Crystal	Space group	System	Theory	Result	expt.
ordered Hf0.875Zr0.125O2	P1	-	r²SCAN with independent particles and G0W0's gap, at long wavelengths	long-wave birefringence by independent particles 0.048; long-wave refractive index by independent particles 2.07	-
RaCu2O4	P4/mnc	-	r²SCAN+U	bulk modulus 60 GPa	-
NiGe5As4	I-4	-	HSE06	density 5.46 g/cm³; energy above competing phases 71 meV/atom	-
V3N (vanadium nitride)	C2221	-	r²SCAN	density 6.13 g/cm³; cohesive energy 5.50 eV/atom; states at Fermi level 0.609 per eV per atom	V3N (phase not stated): density 5.987 g/cm³ (X-ray density)
LiAgCl2 (lithium silver chloride)	Fd-3m	-	HSE06	calculated band gap 4.12 eV	-
ZrSnGe2Se6	P312	start: r²SCAN, carriers: holes	G0W0@r²SCAN	hole mass by G0W0, in the lightest direction 0.44 mₑ; hole mass by G0W0, in the heaviest direction 0.86 mₑ; assured density-of-states mass of the holes by G0W0 1.96 mₑ; complexity factor of the holes by G0W0 7.2; assured complexity factor of the holes by G0W0 7.2	-
Zr3Pt3Sb4 (zirconium platinum antimonide)	I-43d	-	AMSET without the carriers' screening of phonons (r²SCAN's bands fitted to HSE06's, with spin-orbit coupling)	share of polar phonons in the pure crystal's scattering of electrons at 300 K 89 %; ratio of the best axis's peak power factor with electrons at 300 K by AMSET to the worst axis's at that doping 1.0; peak power factor with electrons at 300 K by AMSET along the best axis 21.9 μW/(cm K²); conductivity with 10¹⁹ electrons per cm³ at 300 K by AMSET 179 S/cm; mobility with 10¹⁹ electrons per cm³ at 300 K by AMSET 112 cm²/(V s)	-
Cu2CdP8 (copper cadmium phosphide)	P1	-	Boltzmann equation in r²SCAN+rVV10	share of the lattice thermal conductivity that is tunnelling between modes at 300 K by the Boltzmann equation in r2SCAN 7.27 %; ratio of the best direction's lattice thermal conductivity to the worst's at 300 K by the Boltzmann equation in r2SCAN 1.44; lattice thermal conductivity in its worst direction at 300 K by the Boltzmann equation in r2SCAN 1.81 W/(m K); mean width of the phonons, as a share of their frequency, at 300 K by the Boltzmann equation in r2SCAN 2.67 %; mean lattice thermal conductivity at 300 K by the Boltzmann equation in r2SCAN 2.25 W/(m K)	-
Tl2Hg4AlBr3Cl6	P1	-	HSEsol	static dielectric constant 12.5	-
CaInSe2 (calcium indium selenide)	Fd-3m	(1 0 0) slab	r²SCAN+rVV10	surface energy 0.33 J/m2	-
Ge2ON2	Amm2	-	r²SCAN	bulk modulus 112 GPa	-
BiIn2Se4	Imma	-	r²SCAN+rVV10	density 6.14 g/cm³; energy above competing phases 87 meV/atom; cohesive energy 3.17 eV/atom; states at Fermi level 0.24 per eV per atom	-